First-principles data

EAM (force field) predicts that Fe2Ni7 in P-62m (+2.4% biaxial strain in the (10-10) plane) has a strain energy per atom of 10.68 meV atom⁻¹ and a ⟨σ∥⟩ (tension positive) of 5.979 GPa. GGA-PBEsol predicts that CsK₂F₃ in P3̄m1, #164 has a formation energy per atom of -2.68 eV per atom. rev-vdW-DF2 gives PbSrPBr in R3m a formation energy per atom of -1.23 eV per atom. EAM (force field) gives CoNi₄Ag₃ in P4mm, #99 (+1.5% biaxial strain in the (100) plane) a cell volume per atom of 13.8 Å3/atom. r²SCAN gives Pb₂NbSnO₆ in P4/mmm, #123 a cell volume per atom of 13.6 Å3/atom. r²SCAN gives NaTlZn₂P₂ in P3̄m1, #164 a harmonic mean of the directional hole effective masses of 0.229 m0, a GH of 29.66 GPa, a Young's modulus E in the Hill approximation of 73.62 GPa, an elastic stiffness constant C11 of 141.3 GPa and an elastic stiffness constant C12 of 45.85 GPa. r²SCAN gives La₂Ni₂O₅ in Pbam, #55 a formation energy per atom of -2.53 eV per atom. HISS predicts that Li₃NpS₄ in Pmmm, #47 has a computed electronic band gap of 0.00 eV. r²SCAN gives In₂Cu₂Hf₂Se₅S in Pm, #6 a computed electronic band gap of 0.59 eV. HSE predicts that KCdCrBr₆ in P312, #149 has a cell parameter a of 6.920 Å, a c lattice constant of 7.294 Å, a density of 3.748 g cm⁻³, an avg. NN distance rNN of 2.643 Å, a minimum first-shell distance around Br of 2.523 Å and a maximum distance from Br to its first-shell neighbors of 2.783 Å. r²SCAN gives Au2AlGaO4 in R-3m a harmonic mean of the directional hole effective masses of 0.406 m0, a GH of 67.95 GPa, a Young's modulus E in the Hill approximation of 181.8 GPa, an elastic stiffness constant C11 of 294.6 GPa and an elastic stiffness constant C12 of 105.4 GPa. r2SCAN+rVV10 gives GeSc₄Se₇ in P3̄m1, #164 (+0.75% uniaxial strain along [11-20]) a strain energy per atom of 0.361 meV atom⁻¹ and a uniaxial normal stress (compression negative) of 0.693 GPa. GGA-PBEsol predicts that LiCd₂GaS₄ in I4̄, #82 (on the lattice of LiCd2GaSe4) has a computed electronic band gap of 1.47 eV. N12 gives Al₇Ni₅ in Pmm2, #25 an average DOS within approximately ±0.4 eV of the Fermi level of 0.447 states/eV per atom. OFR2 predicts that WPd₂Cu in Fmmm, #69 (remark: doubtful: it includes the strain energy of another functional's geometry) has a formation energy per atom of 0.09 eV per atom. PBEsol+DMFT gives Mo₂GaC in P6̄m2, #187 (+2.25% shear strain between [1-100] and [11-20]) a largest screened d-shell local moment in the paramagnetic phase of 0.135 μB, a maximum short-time (τ = 0) d-shell moment of 1.753 μB and a QP mass enhancement of 1.136. GGA-PBEsol gives YAg₂Zn in C2/c, #15 a cell volume per atom of 19.2 Å3/atom. GFN1-xTB (tight binding) gives Ti₂Pt₃S₃Se₇ in P3m1, #156 (+3.6% shear strain between [11-20] and [1-100]) a computed electronic band gap of 0.00 eV. r2SCAN+rVV10 gives NbVS₂Se₂ in P3̄m1, #164 (spins alternating (0001) planes) a cell volume per atom of 20.0 Å3/atom. r²SCAN gives TiTa₄Cr₅ in P4/mmm, #123 an incompressibility of 216 GPa. HISS gives RhCd₃Cu₄ in I4/mmm, #139 an incompressibility of 101 GPa. r²SCAN predicts that AgSeO₂F in P2₁/m, #11 (on the lattice of NaSeO2F) has a harmonic mean of the directional hole effective masses of 3.207 m0. HSEsol gives Co₃Pd in Pmmn, #59 a cell volume per atom of 12.5 Å3/atom. HSE06+D3(BJ) predicts that LiH₄PCO₃ in P2₁/c, #14 (-2.4% uniaxial strain along [010]) has a computed electronic band gap of 7.71 eV.